Simulation summary

monoclinic HfO2 (P21/c), Nb on Hf's site next to a vacancy of O, charge +2, spin 1/2, on the O site with 3 Hf at a mean 2.08 Å, about C1 symmetry, nucleus: Hf with 7 O at 2.04 to 2.30 Å, 3.48 Å from the atom with the most spin by DFT-HSE06 -> net spin within the atom's Voronoi cell 0.004 electrons, site-projected net spin of s character (PAW sphere) 0.001 electrons, d-projected spin magnetization within the atom's PAW sphere 0.002 electrons
HfO₄Zr (Pc), Y–H defect pair (Y(Zr)–Hᵢ), polar orthorhombic phase, Hf and Zr in alternate (001) planes, charge +1, spin 1/2, about C1 symmetry, nucleus: Y with 8 O at 2.14 to 3.02 Å and 1 H at 2.74 Å, part of the defect, 2.4 Å from the atom with the most spin by r²SCAN on HSE06 geometries (remark: a lower, rearranged state exists) -> net spin within the atom's Voronoi cell -0.001 electrons
beta-N₄Si₃, Ag interstitial (Agᵢ), charge 0, spin 1/2, about C3h symmetry, nucleus: Ag with 9 N at 2.53 to 2.86 Å and 3 Si at 2.71 Å, part of the defect and with the most spin by DFT-HSE06 -> net spin within the atom's Voronoi cell 0.426 electrons, site-projected net spin of s character (PAW sphere) 0.162 electrons, spin-up minus spin-down p occupation in the atom's PAW sphere 0.002 electrons, d-projected spin magnetization within the atom's PAW sphere -0.032 electrons, f-projected spin magnetization within the atom's PAW sphere 0.001 electrons
4H-SiC (P63mc), Cl on C's site next to Si on C's site, 4H polytype, charge +2, spin 1/2, on the hexagonal site of C and the quasi-cubic site of C, about Cs symmetry, nucleus: Si with 3 C at 1.84 Å, 1 Cl at 2.54 Å and 3 Si at 2.62 to 2.64 Å, with the most spin by DD-PBE0 on HSE06 geometries -> net spin within the atom's Voronoi cell 0.316 electrons
rutile SnO2 (P42/mnm), Ir on Sn's site, charge +1, spin 1, about D2h symmetry, nucleus: Sn with 6 O at 2.06 to 2.12 Å, 3.73 Å from the atom with the most spin, mean of 4 alike by DD-PBE0 on HSE06 geometries -> net spin within the atom's Voronoi cell -0.001 electrons
α-Al2O3 (R-3c), Hf on Al's site next to Hf on Al's site, charge 0, spin 1, about Ci symmetry, nucleus: Hf with 6 O at 2.05 to 2.17 Å, part of the defect and with the most spin, mean of 2 alike by DFT-HSE06 (remark: the ground state is unsure) -> net spin within the atom's Voronoi cell 0.690 electrons, site-projected net spin of s character (PAW sphere) 0.006 electrons, spin-up minus spin-down p occupation in the atom's PAW sphere 0.011 electrons, d-projected spin magnetization within the atom's PAW sphere 0.629 electrons
diamond cubic Si (Fd-3m), Au on Si's site next to interstitial Li, charge -1, spin 1/2, about C1 symmetry, nucleus: Si with 3 Si at 2.32 to 2.36 Å, 1 Au at 2.41 Å and 1 Li at 2.69 Å, 3.81 Å from the atom with the most spin by r²SCAN on HSE06 geometries -> net spin within the atom's Voronoi cell 0.066 electrons
tetragonal HfO₄Si (I4₁/amd), Ti–vacancy defect pair (Ti(Hf)–V(Si)), charge -1, spin 1/2, about C2v symmetry, nucleus: Hf with 8 O at 2.12 to 2.18 Å, 2.14 Å from the atom with the most spin by DD-PBE0 on HSE06 geometries -> net spin within the atom's Voronoi cell -0.014 electrons
hexagonal La₂O₃ (P3̄m1), La-site Sc (Sc(La)), charge -1, spin 1/2, about Cs symmetry, nucleus: La with 7 O at 2.39 to 2.84 Å, 3.75 Å from the atom with the most spin, mean of 2 alike by PBEsol on HSE06 geometries (remark: the cell is far too small for this state) -> net spin within the atom's Voronoi cell 0.088 electrons
low quartz (O₂Si), Si-site Cd (Cd(Si)), charge +1, spin 3/2, about C1 symmetry, nucleus: Cd with 5 O at 2.02 to 2.49 Å, part of the defect, 3.08 Å from the atom with the most spin by DD-PBE0 on HSE06 geometries (remark: a lower, rearranged state exists) -> net spin within the atom's Voronoi cell -0.001 electrons
bixbyite O₃Y₂, Si–Si defect pair (Si(Y)–Si(Y)), charge +1, spin 1/2, on the Y site with 6 O at a mean 2.28 Å and the Y site with 6 O at a mean 2.28 Å, about C1 symmetry, nucleus: Y with 6 O at 2.25 to 2.81 Å, 3.82 Å from the atom with the most spin by DD-PBE0 on HSE06 geometries (remark: this charge is never the stable one) -> net spin within the atom's Voronoi cell 0.210 electrons
zinc-blende GaAs (F-43m), O on As's site next to Si on As's site, charge -1, spin 1/2, about C1 symmetry, nucleus: Si with 4 Ga at 2.37 to 2.42 Å, part of the defect, 4.53 Å from the atom with the most spin by DD-PBE0 on HSE06 geometries (remark: this charge is never the stable one) -> net spin within the atom's Voronoi cell 0.010 electrons